Within r²SCAN, Pd diffusion along the Σ7 (21-30)[0001] symmetric tilt grain boundary in hcp Ru (remark: this method missed its lab check) is found to have a ΔE_seg (reference: most stable solute site in bulk Ru, negative = segregation favored) of -0.82 eV.